{"formula": "C at the fcc Cu Σ13 (320)[001] symmetric tilt boundary", "case": "most stable interstitial segregation site, A = 0.69 nm² per solute atom", "xc": "DFT (r2SCAN)", "remark": "this method missed its lab check", "segregation energy from interstitial solution in bulk copper (negative when the solute is bound) [eV]": -0.70}
{"formula": "gas-phase dissociation Si(nPr)F3⁻ → Si(nPr)F2 + F⁻", "xc": "ωB97M-V//ωB97X-D3(BJ)", "remark": "not checked against measurements; the ion is at best metastable; a dipole-bound anion wouldn't show in this basis", "dissociation energy D_0 [eV]": 2.83}
{"formula": "clean W(110) vs. amorphous SiO2 with 4.1 OH/nm²", "case": "initial uptake of HfCl4 after the inhibitor trimethoxy(phenyl)silane (100 Pa; a full layer wherever it stays), precursor pressure at the surface 10 Pa", "xc": "transition-state theory on optB88-vdW//r2SCAN+rVV10 (no better than guessing on published processes)", "remark": "r2SCAN+rVV10 missed its lab check on sticking probabilities; first steps on ideal surfaces, not a film's selectivity; one patch of a glass that a learned potential made; the slab has a lower form; this approach missed its lab check on selectivity; uptake on W(110) may be too high", "log10 of the uptake rate ratio of W(110) to SiO2 at 150 °C": 0.0, "log10 of the uptake rate ratio of W(110) to SiO2 at 250 °C": 0.0, "log10 of the uptake rate ratio of W(110) to SiO2 at 350 °C": -0.4}
{"formula": "breaking of the Si-N bond in a cluster model of SiCN, Si(NH2)3-N(CH3)2, on reaction with OH⁻ in the aqueous phase", "case": "plus 3 explicit H2O, etchant conc. 1 M, proceeding associatively", "xc": "ωB97M-V/SMD//B3LYP-D4", "remark": "this method missed its lab check; ωB97M-V's Si-N barriers are far below those from measured etch rates", "gas-phase electronic energy term in the Gibbs free energy barrier ΔG‡ at 25 °C [kJ/mol]": -22.0, "implicit solvation term in ΔG‡ (25 °C) [kJ/mol]": 22.3, "zero-point energy contribution to the Gibbs free energy of activation at 25 °C [kJ/mol]": 8.0, "thermal correction to ΔH‡ at 25 °C (ZPE not included) [kJ/mol]": -4.7, "−TΔ‡S (25 °C) [kJ/mol]": 63.5}